Calculated properties

1. a free-standing (001) film of 6 cation layers cut from polar orthorhombic (Pca21) HfO2, polar axis c, 1×2 cell, with 3 × (F⁻ added on the positive face and O replaced by F on the negative face) per 52 Å² cell: r2SCAN+rVV10 (remark: not checked against measurements; it may have no barrier to the lower form; only metastable) mean cation–F bond length for 2-coordinate F on the positively polarized surface 2.16 Å, average Bader charge of 2-fold coordinated F on the positive polar surface -0.76 e, mean cation–O bond length for 2-coordinate O on the positively polarized surface 1.97 Å, average Bader charge of 2-fold coordinated O on the positive polar surface -1.24 e, mean cation–O bond length for 3-coordinate O on the positively polarized surface 2.05 Å, average Bader charge of 3-fold coordinated O on the positive polar surface -1.28 e
2. substrate-free ZrO2 film with a thickness of 8 cation layers, cut parallel to the (101) plane of the polar Pca21 crystal, c as polar axis, F⁻ bound to the positive polar surface and F on O sites of the negative one, areal density 1 per 37 Å² each: r2SCAN+rVV10 (remark: not checked against measurements) mean cation–F bond length for 2-coordinate F on the positively polarized surface 2.25 Å, average Bader charge of 2-fold coordinated F on the positive polar surface -0.78 e, mean cation–O bond length for 2-coordinate O on the positively polarized surface 2.03 Å, average Bader charge of 2-fold coordinated O on the positive polar surface -1.27 e, mean cation–O bond length for 3-coordinate O on the positively polarized surface 2.17 Å, average Bader charge of 3-fold coordinated O on the positive polar surface -1.32 e
3. a free-standing (101) film of 8 cation layers cut from tetragonal (P42/nmc) Hf0.5Zr0.5O2, indexed on a 3.6 × 3.6 × 5.2 Å cell, Hf and Zr in alternate planes, with 4 × (O replaced by 2 F) on each face per 45 Å² cell: r2SCAN+rVV10 (remark: not checked against measurements; the film left that phase as it relaxed, and what it became depends on the search) mean bond length of F bound to 2 cations (inside the film) 2.16 Å, mean Bader charge of F bound to 2 cations (inside the film) -0.80 e